Computed values

- 4H-SiC [P63mc], Ca on C's site, 4H polytype, hexagonal (h) C site, charge -1, 1 unpaired electron, Ca relaxed off the site, no free-carrier scattering, 1e20 defects/cm³: r2SCAN + T-matrix and Boltzmann transport (remark: this method missed its lab check on dopants that give free carriers; the defect's scattering is probably a little low; leaves out scattering by the defect's spin or reorientation; rough, as an atom is too loosely held to be harmonic; its structure depends on the supercell's size) lattice thermal conductivity perpendicular to the c axis at room temperature 149 W/mK, lattice thermal conductivity along the c axis at room temperature 137 W/mK